r²SCAN+rVV10 run on Tl2PdICl3 [#38] finished: electron band mass = 0.72 m_e
r²SCAN+rVV10 run on Ba9As4S15 [#160] finished: distance to the convex hull = 7 meV/atom, cohesive energy Ec = 4.51 eV atom⁻¹, crystal density = 4.05 g/cc
r2SCAN run on Sc3HfPd4 intermetallic [#166] finished: mean Sc Bader volume = 11.0 Å³, mean Hf Bader volume = 13.9 Å³, mean Pd Bader volume = 24.4 Å³
HSE06 run on PbCd2Cl6 (lead cadmium chloride) [#162] finished: calculated minimum direct band gap = 4.55 eV, calculated band gap including spin-orbit coupling = 3.87 eV, calculated lowest direct bandgap including spin-orbit interaction = 3.89 eV
r²SCAN+rVV10 run on K3NaMg2Cl8 (potassium sodium magnesium chloride) [#164] finished: calculated bandgap energy = 5.57 eV
r²SCAN+rVV10 run on EuICl [#62] finished: distance to the convex hull = 0.0 meV/atom, cohesive energy Ec = 4.10 eV atom⁻¹, crystal density = 5.90 g/cc, heat of formation with spin-orbit effects included = -2.367 eV atom⁻¹
r²SCAN+U run on MgTi2O4 (magnesium titanium oxide) [#1] finished: width of the fully spin-polarized energy window below the VBM = 3.42 eV, E_CBM(opposite spin) − E_CBM = 0.31 eV
r2SCAN run on CaAu2 intermetallic [#191] finished: Fermi-level density of states g(EF) in the presence of SOC = 0.33 per eV per atom